First-principles data

Compound	Space group	Case	Functional	Density of states within about 0.2 eV of the Fermi level [states/eV per atom]
AuGe2Pt	Pnnm, no. 58	on the lattice of PtCuGe2	PBE	0.387